Computed values

Q: What does r²SCAN give for CuHfO3 (space group P21, No. 4)?
A: The largest site-resolved magnetic moment is 0.60 Bohr magnetons, the volume magnetization μ0M is 0.00 T and the FM stabilisation energy against the most favourable competing order is -43.8 meV per magnetic atom.

Task: estimate the r²SCAN result for a CoPd5Si2(100) slab (space group P21/m, No. 11).
Answer: workfunction 4.85 eV

Q: What does PBEsol give for SrC2 (strontium carbide) (space group P2, No. 3)?
A: The volumetric mass density is 3.72 g/cm³ and the energy relative to the most stable decomposition products is 126 meV atom⁻¹.
As measured, SrC2 (I4/mmm) has a density of 3.26 g/cm³ (X-ray density).

Q: What does r2SCAN+U give for SrMnVO5 (space group C2/c, No. 15)?
A: The rigidity modulus is 37 GPa and the E is 100 GPa.